Computed values

InGaZnO4 in the amorphous phase, O atom (neighbours Ga at 1.96 Å (which has 4 O), In at 2.12 Å (5 O), Zn at 2.16 Å (4 O), In at 2.23 Å (5 O); 2.07 Å from the defect) at an O vacancy holding one H (charge -1; as H on metal; the missing O was bonded to 1 In, 2 Ga and 1 Zn; nearest metals Ga at 1.8 Å, Ga at 2.1 Å, In at 2.3 Å, Zn at 2.4 Å and In at 3.7 Å) / r2SCAN (remark: such values missed their lab check; a learned potential made the glass; metals trap two of the electrons, and in HSE06 such forms are almost never as stable as charge +1) / quadrupole coupling C_Q of ¹⁷O: -2.54 MHz / field-gradient asymmetry η: 0.64